Computed values

We ran HSE06-D3(BJ)//r2SCAN+rVV10 with a CCSD(T) cluster correction on the etch step (*O)3SiF + H2O(g) + H2O(g) → (*O)2SiF(OH) + *OH + H2O(g) (H2O breaking the Si-O back bond, with a second H2O as the proton's relay) on (101)-oriented α-cristobalite SiO2 with 4.9 single surface silanol groups per square nanometer (simulation cell of 1.63 nm²) (remark: r2SCAN+rVV10 missed its lab check on barriers; a better way to the gas may need less) and found that its largest forward energy span between any two states of the reaction profile, including desorption is 1.60 eV.
When the reaction GeH4(g) + Cl* → GeH3* + HCl(g) (exchange with a surface group; the two bonds swap partners) at a surface Si atom on (110) face of silicon capped with chlorine atoms (A = 1.25 nm² per surface cell) is calculated with HSE06-D3(BJ)//r2SCAN+rVV10 (remark: not checked against measurements; includes a rearrangement after desorption; includes the strain of a crowded layer), the maximum uphill energy along the full pathway through desorption, from any state to any later one is 3.46 eV.